formula	symmetry	case	method	remark	result
MgLa	Imma, no. 74	in the unit cell of LaIn	SCAN+rVV10	-	electronic DOS in a window of about ±0.2 eV centered on the Fermi energy 0.994 states/eV per atom; avg. Fermi velocity v_F 3.045 10⁵ m/s
ZnRh2In	Fm-3m	-	r²SCAN+SOC	-	electronic DOS in a window of about ±0.2 eV centered on the Fermi energy 0.312 states/eV per atom
TiWGeSi3	P4mm	-	r2SCAN	-	electronic DOS in a window of about ±0.2 eV centered on the Fermi energy 0.312 states/eV per atom; Drude ħω_p (rms average over x, y and z) 4.641 eV; in-plane Drude plasma frequency 5.011 eV; Drude plasma frequency for light polarized along c 3.793 eV; direction-averaged ρλ 14.58 10⁻¹⁶ Ω m²; (ρλ)_ab 12.70 10⁻¹⁶ Ω m²
Pd2Mg3Sr	P6/mmm, no. 191	-	TPSS	-	electronic DOS in a window of about ±0.2 eV centered on the Fermi energy 0.432 states/eV per atom
ZrTiZn2Si4	P4mm	-	r2SCAN	-	electronic DOS in a window of about ±0.2 eV centered on the Fermi energy 0.303 states/eV per atom
CGeSi	C2/m, no. 12	-	HSE06	-	electronic DOS in a window of about ±0.2 eV centered on the Fermi energy 0.028 states/eV per atom
W2TiC2Si	Cm	-	PBEsol	-	electronic DOS in a window of about ±0.2 eV centered on the Fermi energy 0.333 states/eV per atom; Drude ħω_p (rms average over x, y and z) 1.540 eV; direction-averaged ρλ 50.20 10⁻¹⁶ Ω m²
SbTe3	P4/mmm	-	r2SCAN	doubtful	electronic DOS in a window of about ±0.2 eV centered on the Fermi energy 0.525 states/eV per atom; avg. Fermi velocity v_F 12.29 10⁵ m/s